Simulation summary

Crystal  Symmetry  System  Functional  Density of states within about 0.2 eV of the Fermi level [states/eV per atom]
NaAu2Cl3  I4/mmm  on the lattice of NaAg2Cl3  DFT-PBEsol  0.248